Calculated properties

Cd₂BeO₃ in Cmc2₁, substitutional vanadium impurity at the cadmium site by r2SCAN with HSE06 band edges (remark: further charges may be stable) -> E_CBM - E(+3/+2) 0.83 eV
cubic rhodium(100)/cubic indium oxide (100) interface by r2SCAN+rVV10 -> interface dipole barrier -0.50 eV